Computed values

CsCd₄As₃ (R-3m, No. 166)
functional: r²SCAN
near-Fermi-level density of states (DOS, window half-width ≈ 0.2 eV): 0.035 states/eV per atom

ordered Ga₀.₅Al₀.₅As (P-4m2, No. 115), ε_biax = -4.5% in the (001) plane, all other strains zero
functional: PBEsol
remark: without LO-TO splitting
maximum zone-center phonon frequency (no LO-TO splitting): 428 cm^-1

ordered GaTe₀.₂₅Se₀.₇₅ (P3m1, No. 156), uniaxial strain ε = +1.5% along [11-20]
functional: rVV10
remark: without LO-TO splitting
maximum zone-center phonon frequency (no LO-TO splitting): 278 cm^-1

HfWN₂ (P-6m2, No. 187), uniaxial strain ε = -0.8% along [0001]
functional: revPBE
near-Fermi-level density of states (DOS, window half-width ≈ 0.2 eV): 0.318 states/eV per atom

BaCuSnO₄ (I4mm, No. 107)
functional: PBEsol
heat of formation: -1.48 eV per atom

Tl₂InCl₃ (Cmmm, No. 65)
functional: WC
remark: doubtful
electron effective mass: 0.19 m₀

Ca2CrSbO6 (P21/m)
functional: PBE+U
lattice parameter a: 5.449 Å
lattice parameter b: 7.836 Å
c lattice constant: 5.607 Å
angle between the a and c axes of the conventional cell: 90.00 deg

CuIn₂Al₃O₈ (Cm, No. 8), (001) plane strained biaxially by -1%
functional: LDA
near-Fermi-level density of states (DOS, window half-width ≈ 0.4 eV): 0.101 states/eV per atom
energy relative to the unstrained structure: 1.936 meV atom⁻¹
mean in-plane stress σ∥ (positive = tensile): -2.688 GPa

WTi₂ReS₈ (P3m1, No. 156)
functional: rev-vdW-DF2
maximum site-projected spin moment: 0.454 μB

WMo₂ (Fmmm, No. 69), (001) plane strained biaxially by +1.5%
functional: EAM (force field)
energy relative to the unstrained structure: 10.28 meV atom⁻¹
mean in-plane stress σ∥ (positive = tensile): 6.767 GPa

Au₂CuSn₃ (P-3m1, No. 164)
functional: PBE
near-Fermi-level density of states (DOS, window half-width ≈ 0.4 eV): 0.334 states/eV per atom

ordered Mg₀.₇₅Cd₀.₂₅O (Pm-3m, No. 221), ε_biax = -1.5% in the (111) plane, all other strains zero
functional: HSE06
theoretical smallest valence-to-conduction band gap at the same k-point: 4.722 eV